DFT results

(0001)-oriented AlP<sub>3</sub> surface (R-3m), d<sub>slab</sub> = 9.1 Å; GGA-PBEsol; VBM depth below vacuum 5.62 eV
(10-10)-oriented I<sub>2</sub>RbTl surface (R-3m), d<sub>slab</sub> = 7.2 Å; HLE16; VBM depth below vacuum 5.35 eV
trigonal Rb2KAt3 (P-3m1), (11-20) slab, 7.8 Å film; r2SCAN meta-GGA; VBM depth below vacuum 5.11 eV
(10-10)-oriented BaMnP<sub>2</sub>S<sub>8</sub> surface (P-3), d<sub>slab</sub> = 10.0 Å; r2SCAN+rVV10; VBM depth below vacuum 6.00 eV
La2LuScO6 (P3m1), (11-20) surface, 7.4 Å film; HSE06 hybrid DFT; VBM depth below vacuum 5.00 eV
HgPoSe<sub>2</sub> (C2/m), atomically thin sheet, 4L; MGGAC; VBM depth below vacuum 5.45 eV
(1 0 1)-oriented Br<sub>2</sub>Cl<sub>4</sub>PtTl<sub>2</sub> surface (I4/mmm), d<sub>slab</sub> = 17.1 Å; GGA-PBEsol; VBM depth below vacuum 6.53 eV
LiBaBi (P4/nmm), (100) surface, 14.9 Å film; r2SCAN meta-GGA; VBM depth below vacuum 2.87 eV
BiSbSeTe<sub>2</sub> (R3m), atomically thin sheet, 2L; rSCAN (remark: doubtful); VBM depth below vacuum 5.18 eV
(1 0 0)-oriented La<sub>2</sub>O<sub>2</sub>Pd surface (I4/mmm), d<sub>slab</sub> = 3.9 Å; r2SCAN+D3(BJ)-ATM; VBM depth below vacuum 3.71 eV
(11-20)-oriented AlBaF<sub>6</sub>Li surface (P312), d<sub>slab</sub> = 10.3 Å; HSE06 hybrid DFT; VBM depth below vacuum 9.40 eV
InGa3Al2As6 (C2), (100) surface, 6.1 Å film; r2SCAN meta-GGA; VBM depth below vacuum 5.42 eV
In3GaTe2Se2 (Pm), sheet, 1 layer; HSE12 (remark: doubtful); VBM depth below vacuum 6.25 eV
(1 1 0)-oriented CrF<sub>8</sub>Sc<sub>2</sub> surface (C2/m), d<sub>slab</sub> = 10.2 Å; GGA-PBEsol; VBM depth below vacuum 5.27 eV
copper(II) hexafluorozirconate (CuZrF<sub>6</sub>) (C2/m), (0 0 1) facet, d<sub>slab</sub> = 12.4 Å; PBEsol+U; VBM depth below vacuum 8.98 eV
(1 0 0)-oriented Cl<sub>6</sub>Cs<sub>2</sub>HgPd surface (I4/mmm), d<sub>slab</sub> = 3.7 Å; r2SCAN meta-GGA; VBM depth below vacuum 5.91 eV
(1 0 0)-oriented Br<sub>2</sub>Cl<sub>2</sub>MgRb<sub>2</sub> surface (I4/mmm), d<sub>slab</sub> = 10.0 Å; HSEsol; VBM depth below vacuum 6.59 eV
LiAuS2 (C2/m), (100) surface, 6.7 Å film; r2SCAN meta-GGA; VBM depth below vacuum 6.30 eV
(0 1 0)-oriented BaCu<sub>2</sub>Sb<sub>2</sub>Se<sub>6</sub> surface (P-1), d<sub>slab</sub> = 13.6 Å; DFT-LDA; VBM depth below vacuum 5.25 eV
BaAgBiTe3 (P21/m), (010) surface, 9.0 Å film; DFT-LDA; VBM depth below vacuum 4.90 eV
(0 1 0)-oriented ordered Cd<sub>0.2</sub>Zn<sub>0.8</sub>Te surface (Cm), d<sub>slab</sub> = 4.3 Å; HSE06 hybrid DFT; VBM depth below vacuum 5.91 eV
K2NaCrF6 (Fm-3m), (110) surface, 5.8 Å film; DFT-LDA; VBM depth below vacuum 4.39 eV
(0 1 0)-oriented Cd<sub>4</sub>S<sub>4</sub>SeZn surface (Imm2), d<sub>slab</sub> = 8.1 Å; r2SCAN meta-GGA; VBM depth below vacuum 6.06 eV
K2VBr6 (C2/m), (001) surface, 11.8 Å film; r2SCAN+D3(BJ)-ATM; VBM depth below vacuum 6.10 eV